Computed values

a-Si₃N₄ slab terminated by NH₂ (4.3 nm⁻²) and NH (4.3 nm⁻²), hexanethiol adsorbed, 1.16 nm² supercell by r2SCAN+rVV10 (remark: one patch of a glass that a learned potential made; the slab has a lower form) => adsorption-induced dipole moment per cell, positive if its positive end points away from the surface -0.05 e Å, ZPE correction to E_ads 0.03 eV, ΔS_ads (harmonic, 250 °C, 1 bar) -187 J/(mol K)
amorphous Al₂O₃ film surface with an areal OH density of 7.2/nm², FC6H4NH2 adsorbed, 1.11 nm² supercell by r2SCAN+rVV10 (remark: one patch of a glass that a learned potential made; the slab has a lower form) => adsorption-induced dipole moment per cell, positive if its positive end points away from the surface 0.25 e Å, ZPE correction to E_ads 0.09 eV, ΔS_ads (harmonic, 250 °C, 1 bar) -197 J/(mol K)
amorphous HfO₂ film surface with an areal OH density of 6.7/nm², H2O adsorbed on a full inhibitor layer of acetic acid (bound by AcOH + OH* → C2H3O2* + H2O; 6.7 per nm²), 1.19 nm² supercell by r2SCAN+rVV10 (remark: one patch of a glass that a learned potential made) => adsorption-induced dipole moment per cell, positive if its positive end points away from the surface -0.21 e Å, ZPE correction to E_ads 0.11 eV
bare TiN(100), W(CO)6 adsorbed, 1.16 nm² cell by r2SCAN+rVV10 => adsorption-induced dipole moment per cell, positive if its positive end points away from the surface -0.71 e Å, ΔΦ 1.07 eV, ZPE correction to E_ads -0.01 eV, ΔS_ads (harmonic, 250 °C, 1 bar) -221 J/(mol K)
amorphous Ta₂O₅ film surface with an areal OH density of 4.7/nm², (ethylcyclopentadienyl)(pyrrolyl)ruthenium adsorbed, 1.27 nm² supercell by r2SCAN+rVV10 (remark: one patch of a glass that a learned potential made; the slab has a lower form) => adsorption-induced dipole moment per cell, positive if its positive end points away from the surface 0.21 e Å, ZPE correction to E_ads 0.05 eV, ΔS_ads (harmonic, 250 °C, 1 bar) -207 J/(mol K)
bare Ru(0001) surface, NH3 adsorbed on a full inhibitor layer of bis(dimethylamino)dimethylsilane (bound by SiMe2(NMe2)2 → SiC6H17N2* + ½ H2; 1.9 per nm²), 1.57 nm² supercell by r2SCAN+rVV10 (remark: the reference surface relaxed to a lower form) => adsorption-induced dipole moment per cell, positive if its positive end points away from the surface 0.17 e Å, ΔΦ -0.20 eV, ZPE correction to E_ads 0.11 eV, ΔS_ads (harmonic, 250 °C, 1 bar) -149 J/(mol K)
bare W(110) surface, H2 adsorbed on a full inhibitor layer of 3-hexyne (bound by hexyne → C6H9* + ½ H2; 3.4 per nm²), 1.48 nm² supercell by r2SCAN+rVV10 => adsorption-induced dipole moment per cell, positive if its positive end points away from the surface 0.02 e Å, ΔΦ -0.03 eV, ZPE correction to E_ads 0.12 eV, ΔS_ads (harmonic, 250 °C, 1 bar) -115 J/(mol K)
amorphous SiO₂ film surface with an areal OH density of 4.1/nm², H2 adsorbed on a full inhibitor layer of methanesulfonic acid (bound by MeSO3H + OH* → CH3SO3* + H2O; 3.4 per nm²), 1.45 nm² supercell by r2SCAN+rVV10 (remark: one patch of a glass that a learned potential made; the slab has a lower form) => adsorption-induced dipole moment per cell, positive if its positive end points away from the surface 0.01 e Å, ZPE correction to E_ads 0.06 eV, ΔS_ads (harmonic, 250 °C, 1 bar) -73 J/(mol K)
bare Mo(110) surface, CF3C2H4SH adsorbed, 1.12 nm² supercell by r2SCAN+rVV10 => adsorption-induced dipole moment per cell, positive if its positive end points away from the surface 0.26 e Å, ΔΦ -0.44 eV, ZPE correction to E_ads 0.03 eV, ΔS_ads (harmonic, 250 °C, 1 bar) -200 J/(mol K)
bare Cu(111) surface, SiH3(NSi2H6) adsorbed, 0.88 nm² supercell by r2SCAN+rVV10 => adsorption-induced dipole moment per cell, positive if its positive end points away from the surface 0.36 e Å, ΔΦ -0.73 eV, ZPE correction to E_ads -0.10 eV, ΔS_ads (harmonic, 250 °C, 1 bar) -210 J/(mol K)
hydroxylated wurtzite ZnO(0001), with 5.6 bridging OH per nm², RuO4 adsorbed, 1.08 nm² cell by r2SCAN+rVV10 (remark: includes a rearrangement of the surface; the polar slab has an unscreened field) => adsorption-induced dipole moment per cell, positive if its positive end points away from the surface -1.02 e Å, ZPE correction to E_ads 0.06 eV, ΔS_ads (harmonic, 250 °C, 1 bar) -177 J/(mol K)